{"formula": "amorphous InGaZnO4 of low density (5.53 g/cm³)", "case": "Ga atom (bonded to 4 O at 1.78 to 1.88 Å), defect-free, quenched sample 3", "xc": "r²SCAN with semicore states", "remark": "such values missed their lab check; a learned potential made the glass; the sign means little, as η is near 1", "⁷¹Ga C_Q [MHz]": 25.2}